DFT results

crystal & case & functional & remark & result \\
\hline
unsupported 8-cation-layer (001) slab cleaved from ferroelectric o-HfO$_{2}$ (Pca21) & polarization along the c axis, (1×2) surface cell, 1 O²⁻ added to the positive side and 1 removed from the negative side per 52 Å² & LDA on r²SCAN+rVV10 geometries & not checked against measurements & surface formation energy (mean of both faces) 2.23 J/m2; energy above the bulk monoclinic (P21/c) polymorph 503.6 meV per cation; energy of the uncleaved crystal above the bulk monoclinic phase (space group P21/c) 48.6 meV per cation; vacuum-level shift on going from the negatively to the positively polarised face -0.06 eV \\
free-standing (210) slab of antipolar orthorhombic (Pbca) ZrO$_{2}$ with 5 cation layers & indices based on a 10.1 × 5.3 × 5.1 Å unit cell, bare surfaces & r²SCAN+rVV10 & not checked against measurements & surface formation energy (mean of both faces) 1.97 J/m2; energy above the bulk monoclinic (P21/c) polymorph 931.7 meV per cation; energy of the uncleaved crystal above the bulk monoclinic phase (space group P21/c) 21.0 meV per cation; absolute electrostatic potential energy difference between the vacuum regions on either side of the slab 0.11 eV \\
a free-standing (111) film of 6 cation layers cut from polar orthorhombic (Pca21) Hf0.5Zr0.5O2 & polar axis c, Hf and Zr in alternate planes, with 1 × (OH⁻ added on the positive face and H⁺ added on the negative face) per 45 Å² cell & r²SCAN+rVV10 & not checked against measurements & surface formation energy (mean of both faces, relative to the crystal and free H2O at 0 K) 1.23 J/m2; total energy referenced to the bulk monoclinic (P21/c) crystal and isolated H$_{2}$O molecules at T = 0 K 328.0 meV per cation; energy of the uncleaved crystal above the bulk monoclinic phase (space group P21/c) 38.7 meV per cation; H$_{2}$O uptake energy of the bare film, normalised to the number of charge pairs placed on its faces (negative if favourable) -2.656 eV \\